Calculated properties

At the r2SCAN+rVV10 level, a film of C2/m BiSe2(10-1) on P-3m1 ThCu2P2(0001) shows a work of separation (WoS) of 0.769 J/m^2, a closest atomic contact across the interface of 2.40 angstrom and an interface dipole potential step ΔV of 0.0772 eV.
According to r2SCAN+rVV10 with HSE06 band edges, Fm-3m Ag(111)/R-3m RbLuO2(0001) (remark: this method failed a lab check: a barrier's change between two metals on one substrate) has a ΦBn of 4.43 eV and a ΦBp of 0.743 eV.